Simulation summary

| compound | symmetry | system | theory | remark | result |
|---|---|---|---|---|---|
| Mo1 Si1 Zr1 | Pnma | (100) facet, 3.5 Å film | PET-OMat-S (machine-learned potential) | - | γ_surf 2.4 J/m2 |
| Al1 Ga5 N1 P5 | Pm | neutral point defect P_{Ga} (site 4 of 5), 24-atom cell, from the pure elements | DFT (PBEsol) | - | E_f 2.3 eV |
| La2RuPd | Fm-3m | neutral Ru vacancy, 32-atom cell | r²SCAN+SOC | - | DOS within ~0.4 eV of E_F 0.548 states/eV per atom |
| Al3 Ca2 | Fdd2 | (100) facet, 7.6 Å film | DFT-LDA | - | electron work function 3.2 eV |
| In2Al3P2As3 | C2 | neutral P interstitial, 30-atom cell | HSE06 hybrid DFT | - | calculated largest gap near E_F 0.781 eV; calculated energy gap between occupied and unoccupied states 0.781 eV; net μ_spin per cell 1 μ_B; largest local magnetic moment (spin contribution) 0.292 μ_B |
| Rh2O3(II)-type aluminium oxide | - | point defect Ir_{Al}, 1 in 16 | HSE06 hybrid DFT | - | substitution energy 7.0 eV |
| HfTi2In | P4/mmm | - | PBEsol+DMFT | - | maximum long-time d-shell magnetic moment in the paramagnetic phase 0.279 μ_B; maximum instantaneous local moment of a d shell 1.677 μ_B; m*/m_band 1.231 |
| Ti1 Zn3 Zr2 | - | (101) surface slab, about 12 Å thick ({310} on the underlying cubic axes), with Mg for the outermost Zn | r2SCAN meta-GGA | - | spin polarization near the Fermi level 12.52 %; largest local magnetic moment (spin contribution) 1.032 μ_B |
| chromium monogermanide (CrGe) | P6/mmm | (10-10) facet, 18.6 Å film | PET-OMat-S (machine-learned potential) | - | γ_surf 1.6 J/m2 |
| Ti3Pt | Pm-3n | Y substituting for Pt, 25% Y | r2SCAN meta-GGA | doubtful: the average over energy may be far from the value at the Fermi level itself, and can even change the other way | DOS within ~0.4 eV of E_F 1.157 states/eV per atom |
| Sr2Pt4CuAl3 | P-4m2 | Li substituting for Cu, 1 in 4 | HSEsol | - | DOS within ~0.4 eV of E_F 0.372 states/eV per atom |
| In3 Ir2 Rh1 Ti2 Zr1 | Amm2 | - | r2SCAN meta-GGA | - | enthalpy of formation -0.6 eV per atom |
| Pt8 Te1 | I4/mmm | (001) facet, 5.9 Å film | r2SCAN meta-GGA | - | ⟨d_NN⟩ 2.754 angstrom; slab thickness d between the centres of the outermost atoms 4.122 angstrom; shortest interatomic distance 2.721 angstrom |
| Se4 Ti5 | I4/m | point defect B_{Se}, 1 in 12 | HSE06 hybrid DFT | - | DOS within ~0.4 eV of E_F 0.561 states/eV per atom |
| Al2 As1 Ga1 N2 | P3m1 | neutral point defect V_{N} (site 1 of 4), 48-atom cell, from the pure elements | DFT-LDA | doubtful: it includes the strain energy of another functional's geometry | E_f 2.7 eV |
| Mg2 N3 P1 | Cmc21 | point defect Au_{P}, 1 in 6 | r2SCAN meta-GGA | - | a 9.861 angstrom; b 5.618 angstrom; unit-cell edge length c 4.861 angstrom; average of the 4 shortest interatomic distances from the doping site 2.018 angstrom; ΔV_atom/V_atom 4.688 % |
| As1 Ge2 N7 Y4 Zn2 | Cm | close pair | HSE06 hybrid DFT | - | calculated largest gap near E_F 1.324 eV; calculated energy gap between occupied and unoccupied states 1.324 eV |
| Al3 Fe1 Mn2 | P4/mmm | (110) facet, 8.0 Å film | HSE06 hybrid DFT | doubtful: it includes the strain energy of another functional's geometry | γ_surf 1.1 J/m2 |
| Al3 Co1 Mo2 Ti6 | Cmmm | - | PBEsol+DMFT | - | maximum long-time d-shell magnetic moment in the paramagnetic phase 0.508 μ_B; maximum instantaneous local moment of a d shell 1.694 μ_B; m*/m_band 1.373 |
| ordered HfAl0.5Ga2.5 | Cmmm | - | BEEF-vdW | - | enthalpy of formation -0.3 eV per atom |
| Sr3Rh4Bi4 | I-42m | - | DFT-LDA | - | DOS within ~0.4 eV of E_F 0.788 states/eV per atom; largest local magnetic moment (spin contribution) 0.000 μ_B |
| Ni1 O6 Pt1 Sr2 | R-3 | point defect Pd_{Ni}, 1 in 4 | r2SCAN meta-GGA | doubtful | substitution energy 0.9 eV |
| As2 O1 S1 Se1 | C2/m | - | rev-vdW-DF2 | - | m_e* 0.32 m_0 |
| Ca6 S3 Se1 Te2 | C2 | - | SOGGA11 | - | calculated energy gap 1.7 eV |